With r²SCAN+rVV10, we obtain for a single Sr adatom on suspended graphene with a Stone–Wales (55-77) defect (adsorbed state, relaxed) a Sr Bader charge of 1.48 e, a Hirshfeld spin population of Sr, N↑ − N↓ of 0.00 μB, a total spin moment of the cell of 0 μB and a shortest Sr–C interatomic distance of 2.49 Å.
Calculations on single Sr atom on free-standing monolayer 1H-MoS₂ with a single Mo vacancy (adsorbed state, relaxed) with r²SCAN+rVV10 yield a Sr Bader charge of 1.56 e, a Hirshfeld spin population of Sr, N↑ − N↓ of 0.00 μB, a total spin moment of the cell of 0 μB and a shortest Sr–S interatomic distance of 2.71 Å.
Calculations on one Sr atom on suspended single-layer 1T-SnS₂ with a closest-spaced pair of V_S, one per face (adsorbed state, relaxed) with r²SCAN+rVV10 yield a Sr Bader charge of 1.56 e, a Hirshfeld spin population of Sr, N↑ − N↓ of 0.00 μB, a total spin moment of the cell of 0 μB and a shortest Sr–S interatomic distance of 2.75 Å.
With r2SCAN, we obtain for F on O's site in tetragonal SrTiO3 in I4/mcm (charge +1, on the O site with 2 Ti at 1.96 Å and 4 Sr at 2.67 to 2.85 Å, atom: Sr with 11 O at 2.66 to 2.86 Å and 1 F at 2.67 Å, 2.7 Å from the defect) a QTAIM atomic charge of Sr in the ground state of 1.64 e and a Δq_Bader(Sr) relative to the pristine bulk of 0.01 e.